First-principles data

* ordered Hf0.75Zr0.25N in P63/mmc, no. 194, boron at an interstitial site: DFT (r2SCAN) net spin moment change of the simulation cell after inserting one boron atom 0.00 Bohr magnetons
* Nb10Ge7 in P-31m, no. 162, boron at an interstitial site: DFT (r2SCAN) net spin moment change of the simulation cell after inserting one boron atom 0.00 Bohr magnetons